First-principles data

NaCl-type SrSe by GW (G0W0 from PBEsol) -> computed band gap 3.50 eV; vs observed: optical gap 3.73 eV (NaCl type, 300 K, absorption edge)